| crystal | system | method | remark | elastic constant C44 [GPa] | elastic constant C55 [GPa] | elastic constant C66 [GPa] |
|---|---|---|---|---|---|---|
| Hf₀.₅Zr₀.₅O₂ (polar orthorhombic Pca2₁) doped with Er on 6.25% of the cation sublattice and charge-balanced by vacancies on 1.56% of O sites | ε_biax = -2%, (001) film, one Hf₁₅Zr₁₅Er₂O₆₃ SQS, monodomain, axes: 1 long, 3 along P (P = 0 in fluorite) | DFT-PBEsol | not checked against measurements | 83 | 86 | 128 |
| polar orthorhombic (Pca21) HfO₂ with Ta on 6.25% of the cation sites and N on 3.12% of the anion sites | fully relaxed, one Hf₃₀Ta₂O₆₂N₂ special quasirandom structure (SQS), single-domain, x_1 along the long axis and x_3 along P, with P referenced to fluorite | hybrid DFT (HSE06) | not checked against measurements | 99 | 91 | 134 |
| polar orthorhombic ZrO₂ containing Sn on 6.25% of cation sites and uncompensated V_O on 3.12% of O sites | fully relaxed, one Zr₃₀Sn₂O₆₂ special quasirandom structure (SQS), single-domain, x_1 along the long axis and x_3 along P, with P referenced to fluorite | hybrid DFT (HSE06) | not checked against measurements | 80 | 72 | 100 |
| Hf₀.₅Zr₀.₅O₂ (polar orthorhombic Pca2₁) doped with Gd on 6.25% of the cation sublattice and charge-balanced by vacancies on 1.56% of O sites | ε_biax = -2%, (001) film, one Hf₁₅Zr₁₅Gd₂O₆₃ SQS, monodomain, axes: 1 long, 3 along P (P = 0 in fluorite) | DFT-PBEsol | not checked against measurements | 83 | 85 | 126 |
| polar orthorhombic (Pca21) ZrO2 with S on 6.25% of the anion sites | zero stress, Zr₃₂O₆₀S₄ supercell, single domain, axis 1 ∥ long axis, axis 3 ∥ P (fluorite reference) | hybrid DFT (HSE06) | not checked against measurements | 54 | 82 | 112 |
| Hf₀.₅Zr₀.₅O₂ (polar orthorhombic Pca2₁) doped with La on 6.25% of the cation sublattice and charge-balanced by vacancies on 1.56% of O sites | ε_biax = -3%, (001) film, one Hf₁₅Zr₁₅La₂O₆₃ SQS, monodomain, axes: 1 long, 3 along P (P = 0 in fluorite) | DFT (LDA) | not checked against measurements | 88 | 94 | 136 |
| HfO₂ (polar orthorhombic Pca2₁) doped with Pb on 3.12% of the cation sublattice and charge-balanced by vacancies on 1.56% of O sites | fully relaxed, one Hf₃₁PbO₆₃ special quasirandom structure (SQS), single-domain, x_1 along the long axis and x_3 along P, with P referenced to fluorite | r2SCAN+rVV10 | not checked against measurements | 95 | 93 | 128 |
| HfO₂ (polar orthorhombic Pca2₁) doped with Pb on 6.25% of the cation sublattice and charge-balanced by vacancies on 3.12% of O sites | fully relaxed, one Hf₃₀Pb₂O₆₂ special quasirandom structure (SQS), single-domain, x_1 along the long axis and x_3 along P, with P referenced to fluorite | DFT (LDA) | not checked against measurements | 89 | 91 | 117 |
| polar orthorhombic (Pca21) Hf0.5Zr0.5O2 with Sr on 3.12% of the cation sites and compensating vacancies on 1.56% of the O sites | stress-free, one quasi-random Zr16Hf15SrO63 cell, single domain, axis 1 the long one and 3 along the polarization as counted from fluorite | r2SCAN+rVV10 | not checked against measurements | 89 | 86 | 120 |
| ZrO₂ in the polar orthorhombic Pca2_1 structure with Al replacing 3.12% and Y replacing 3.12% of the cations, charge-balanced by vacancies on 1.56% of the O sites | fully relaxed, one Zr₃₀AlYO₆₃ special quasirandom structure (SQS), single-domain, x_1 along the long axis and x_3 along P, with P referenced to fluorite | DFT-PBEsol | not checked against measurements | 73 | 69 | 104 |
| HfO₂ in the polar orthorhombic Pca2_1 structure with La replacing 3.12% and Sc replacing 3.12% of the cations, charge-balanced by vacancies on 1.56% of the O sites | fully relaxed, one Hf₃₀LaScO₆₃ special quasirandom structure (SQS), single-domain, x_1 along the long axis and x_3 along P, with P referenced to fluorite | r2SCAN+rVV10 | not checked against measurements | 94 | 91 | 127 |
| Hf₀.₅Zr₀.₅O₂:(Ga,Nb) in the polar Pca2₁ phase, on 12.5% and 12.5% of cation sites respectively | fully relaxed, one Hf₁₂Zr₁₂Ga₄Nb₄O₆₄ special quasirandom structure (SQS), single-domain, x_1 along the long axis and x_3 along P, with P referenced to fluorite | DFT (r2SCAN) | not checked against measurements; the polar phase is strongly distorted | 65 | 28 | 72 |
| Hf₀.₅Zr₀.₅O₂ (polar orthorhombic Pca2₁) doped with Mg on 3.12% of the cation sublattice and charge-balanced by vacancies on 1.56% of O sites | ε_biax = +2%, (001) film, one Zr₁₆Hf₁₅MgO₆₃ SQS, monodomain, axes: 1 long, 3 along P (P = 0 in fluorite) | DFT-PBEsol | not checked against measurements | 76 | 62 | 95 |
| HfO₂ (polar orthorhombic Pca2₁) doped with Ca on 3.12% of the cation sublattice and charge-balanced by vacancies on 1.56% of O sites | ε_biax = -2%, (001) film, one Hf₃₁CaO₆₃ SQS, monodomain, axes: 1 long, 3 along P (P = 0 in fluorite) | DFT (r2SCAN) | not checked against measurements | 96 | 97 | 141 |
| ZrO₂ (polar orthorhombic Pca2₁) doped with La on 6.25% of the cation sublattice and charge-balanced by vacancies on 1.56% of O sites | ε_biax = +2%, (001) film, one Zr₃₀La₂O₆₃ SQS, monodomain, axes: 1 long, 3 along P (P = 0 in fluorite) | DFT (r2SCAN) | not checked against measurements | 73 | 43 | 76 |
| HfO₂:(Al,Nb) in the polar Pca2₁ phase, on 3.12% and 3.12% of cation sites respectively | fully relaxed, one Hf₃₀AlNbO₆₄ special quasirandom structure (SQS), single-domain, x_1 along the long axis and x_3 along P, with P referenced to fluorite | DFT (LDA) | not checked against measurements | 92 | 96 | 135 |
| HfO₂ (polar orthorhombic Pca2₁) doped with Dy on 12.5% of the cation sublattice and charge-balanced by vacancies on 3.12% of O sites | fully relaxed, one Hf₂₈Dy₄O₆₂ special quasirandom structure (SQS), single-domain, x_1 along the long axis and x_3 along P, with P referenced to fluorite | r2SCAN+rVV10 | not checked against measurements | 80 | 60 | 106 |
| HfO₂ (polar orthorhombic Pca2₁) doped with Pr on 6.25% of the cation sublattice and charge-balanced by vacancies on 1.56% of O sites | fully relaxed, one Hf₃₀Pr₂O₆₃ special quasirandom structure (SQS), single-domain, x_1 along the long axis and x_3 along P, with P referenced to fluorite | DFT (LDA) | not checked against measurements | 90 | 88 | 124 |
| ZrO₂ (polar orthorhombic Pca2₁) doped with Al on 6.25% of the cation sublattice and charge-balanced by vacancies on 1.56% of O sites | ε_biax = +1%, (001) film, one Zr₃₀Al₂O₆₃ SQS, monodomain, axes: 1 long, 3 along P (P = 0 in fluorite) | r2SCAN+rVV10 | not checked against measurements | 68 | 47 | 82 |
| polar orthorhombic (Pca21) HfO2 with N on 3.12% of the anion sites and F on 3.12% of the anion sites | zero stress, Hf₃₂O₆₀N₂F₂ supercell, single domain, axis 1 ∥ long axis, axis 3 ∥ P (fluorite reference) | hybrid DFT (HSE06) | not checked against measurements | 96 | 90 | 131 |
| nitrogen-doped polar orthorhombic HfO₂ (space group Pca2_1), N on 3.12% of anion sites, compensating V_O on 1.56% of O sites | monodomain (111) epilayer, biaxial strain ε∥ = -2%, Hf₃₂O₆₁N₂ cell, longest lattice axis as 1, direction of P from the fluorite parent as 3 | DFT-PBEsol | not checked against measurements | 88 | 94 | 129 |
| HfO₂ (polar orthorhombic Pca2₁) doped with Be on 3.12% of the cation sublattice and charge-balanced by vacancies on 1.56% of O sites | fully relaxed, one Hf₃₁BeO₆₃ special quasirandom structure (SQS), single-domain, x_1 along the long axis and x_3 along P, with P referenced to fluorite | DFT (r2SCAN) | not checked against measurements | 91 | 82 | 124 |
| ZrO₂ (polar orthorhombic Pca2₁) doped with La on 6.25% of the cation sublattice and charge-balanced by vacancies on 1.56% of O sites | fully relaxed, one Zr₃₀La₂O₆₃ special quasirandom structure (SQS), single-domain, x_1 along the long axis and x_3 along P, with P referenced to fluorite | DFT-PBEsol | not checked against measurements | 77 | 72 | 102 |
| polar orthorhombic (Pca21) HfO₂ with Ti on 6.25% of the cation sites | ε_biax = -3%, (111) film, one Hf₃₀Ti₂O₆₄ SQS, monodomain, axes: 1 long, 3 along P (P = 0 in fluorite) | r2SCAN+rVV10 | not checked against measurements | 100 | 111 | 154 |